First-principles data

r2SCAN gives Ba₂B₁₂H₁₂ in Fm3̄ a field gradient's asymmetry (H) of 0.11, a quadrupole coupling size (H) of 0.128 MHz and a highest NQR line (H) of 0.099 MHz. r2SCAN gives TaAm₃O₆ in P2₁/c a mean electron mass of 13.00 electron masses. r2SCAN predicts that ordered LaGa₁.₅Al₂.₅ in P4̄m2 has a mean Bader charge (La) of 1.36 e, a mean Bader charge (Ga) of -1.03 e and a mean Bader charge (Al) of 0.07 e. r2SCAN gives Sn₂In₃AgCa₃ in P6̄2m a nearest neighbours (Ag–In) of 2.95 Å, a nearest neighbours (In–Sn) of 2.99 Å and a nearest neighbours (Ca–Ag) of 3.17 Å. HSE06 gives wurtzite-stannite MgCu₂SiSe₄ a computed band gap of 2.10 eV. r2SCAN+rVV10 gives zinc citrate dihydrate in P1̄ an elastic constant (C44) of 12.5 GPa, an elastic constant (C55) of 24.9 GPa, an elastic constant (C66) of 19.0 GPa, an elastic constant (C14) of 8.2 GPa, an elastic constant (C15) of 3.5 GPa and an elastic constant (C16) of 6.4 GPa. r2SCAN+U+rVV10 gives CrSbO₂F₆ in P1̄ an electrons per atom (filled shells, Cr 3d) of 3.8, a band centre from the valence band top (filled shells, Cr 3d) of -4.47 eV, an electrons per atom (filled shells, Sb 5s) of 0.6, a band centre from the valence band top (filled shells, Sb 5s) of -8.87 eV, an electrons per atom (filled shells, Sb 5p) of 0.9 and a band centre from the valence band top (filled shells, Sb 5p) of -5.64 eV. r2SCAN+rVV10 gives WNb₃S₈ in R3m an electrons per atom (filled shells, Nb 4d) of 4.0, an electrons per atom (filled shells, W 5d) of 4.8, an electrons per atom (filled shells, S 3p) of 4.4 and a band centre from the Fermi level (filled shells, S 3p) of -3.38 eV.